Q: What does DFT-HSE06 give for orthorhombic PbTi2SnO6 (space group No. 25)?
A: The theoretical smallest direct band-gap energy Eg,dir is 2.57 eV.

Q: What does DFT-PBE give for TiGeO3 (space group C2/m)?
A: The theoretical smallest direct band-gap energy Eg,dir is 1.68 eV.

Task: estimate the DFT-HSE06 result for monoclinic PdPtI4 (space group No. 4).
Answer: theoretical smallest direct band-gap energy Eg,dir 1.45 eV

Q: What does DFT-HSE06 give for tetragonal LiNbN2 (space group No. 109)?
A: The theoretical smallest direct band-gap energy Eg,dir is 2.00 eV.

In the lab, Fe2SiO4 (Fd-3m) shows a density of 4.849 g/cm³ (γ (spinel), 296 K, X-ray diffraction).
Q: What does DFT-HSE06 give for γ-Fe2SiO4 (space group Fd-3m)?
A: The theoretical smallest direct band-gap energy Eg,dir is 3.21 eV and the crystal density is 4.85 g/cm3.

Q: What does DFT-HSE06 give for Ba2AsCl (space group Fd-3m)?
A: The theoretical smallest direct band-gap energy Eg,dir is 1.69 eV.

Q: What does DFT-PBE give for orthorhombic LiMn2FeF8 (space group No. 71)?
A: The theoretical smallest direct band-gap energy Eg,dir is 0.29 eV.

Task: estimate the DFT-HSE06 result for rhombohedral NaHoO2 (space group No. 160) (remark: 4f levels left out).
Answer: theoretical smallest direct band-gap energy Eg,dir 5.67 eV

Q: What does DFT-HSE06 give for triclinic LuMoO4Cl (space group No. 2)?
A: The theoretical smallest direct band-gap energy Eg,dir is 4.39 eV.

Q: What does DFT-HSE06 give for orthorhombic Cs2PdAs2 (space group No. 63)?
A: The theoretical smallest direct band-gap energy Eg,dir is 1.86 eV.

Q: What does DFT-HSE06 give for orthorhombic CsCu2ICl2 (space group No. 63)?
A: The theoretical smallest direct band-gap energy Eg,dir is 3.51 eV.

Task: estimate the DFT-r2SCAN result for monoclinic Cr2TaNbO8 (space group No. 3).
Answer: theoretical smallest direct band-gap energy Eg,dir 2.05 eV

Q: What does DFT-HSE06 give for monoclinic copper germanium telluride (space group No. 9)?
A: The theoretical smallest direct band-gap energy Eg,dir is 0.33 eV.

Q: What does HSEsol give for orthorhombic rubidium tetrathiophosphate (space group No. 62)?
A: The theoretical smallest direct band-gap energy Eg,dir is 4.03 eV, the crystal density is 2.96 g/cm3 and the energy relative to competing phases is -71 meV/atom.

Task: estimate the DFT-HSE06 result for HgTi2N2Cl4 (space group Pc).
Answer: theoretical smallest direct band-gap energy Eg,dir 1.58 eV

Q: What does DFT-HSE06 give for Ag2HfS3 (space group C2/c)?
A: The theoretical smallest direct band-gap energy Eg,dir is 1.25 eV.

Experiment gives RbAu (Pm-3m) a density of 6.78 g/cm³ (CsCl type).
Task: estimate the HSEsol result for cubic rubidium auride (space group No. 221).
Answer: theoretical smallest direct band-gap energy Eg,dir 1.67 eV, theoretical band gap including spin-orbit coupling 0.14 eV, crystal density 7.00 g/cm3 and energy relative to competing phases 72 meV/atom

Task: estimate the DFT-HSE06 result for triclinic TlLuHgSe3 (space group No. 2).
Answer: theoretical smallest direct band-gap energy Eg,dir 2.31 eV

Task: estimate the DFT-HSE06 result for monoclinic Cs2NiSe6 (space group No. 12).
Answer: theoretical smallest direct band-gap energy Eg,dir 1.40 eV

Task: estimate the DFT-r2SCAN result for rhombohedral BaAlBO4 (space group No. 161).
Answer: theoretical smallest direct band-gap energy Eg,dir 5.00 eV

Q: What does DFT-HSE06 give for orthorhombic CsSrBr2Cl (space group No. 63)?
A: The theoretical smallest direct band-gap energy Eg,dir is 5.98 eV.

Task: estimate the DFT-PBE result for CoPS (space group Pca21).
Answer: theoretical smallest direct band-gap energy Eg,dir 1.50 eV

Task: estimate the DFT-HSE06 result for orthorhombic CsPaS3 (space group No. 62).
Answer: theoretical smallest direct band-gap energy Eg,dir 2.82 eV and theoretical band gap including spin-orbit coupling 2.61 eV

Task: estimate the DFT-HSE06 result for delafossite YCuO2 (space group No. 166).
Answer: theoretical smallest direct band-gap energy Eg,dir 4.02 eV

Q: What does r2SCAN+U give for tetragonal KPaUO6 (space group No. 129)?
A: The theoretical smallest direct band-gap energy Eg,dir is 2.30 eV.

Q: What does DFT-HSE06 give for monoclinic Tl3BS3 (space group No. 11)?
A: The theoretical smallest direct band-gap energy Eg,dir is 1.83 eV.

Q: What does DFT-HSE06 give for Mg2PN3 (space group Cmc21)?
A: The theoretical smallest direct band-gap energy Eg,dir is 5.80 eV and the crystal density is 3.13 g/cm3.

Task: estimate the DFT-HSE06 result for LiLuO2 (space group R-3m).
Answer: theoretical smallest direct band-gap energy Eg,dir 6.31 eV, crystal density 7.66 g/cm3 and energy relative to competing phases 89 meV/atom

Task: estimate the r2SCANh result for palmierite-type Ba3Nb2O8 (space group R-3m).
Answer: theoretical smallest direct band-gap energy Eg,dir 6.20 eV, crystal density 5.34 g/cm3 and energy relative to competing phases 26 meV/atom

Q: What does DFT-HSE06 give for tetragonal TlBiF4 (space group No. 141)?
A: The theoretical smallest direct band-gap energy Eg,dir is 4.59 eV.

Q: What does r2SCAN+U give for MnNbSbO6 (space group P312)?
A: The theoretical smallest direct band-gap energy Eg,dir is 2.34 eV.

Task: estimate the DFT-r2SCAN result for rhombohedral Rb2Ni3O4 (space group No. 166).
Answer: theoretical smallest direct band-gap energy Eg,dir 1.37 eV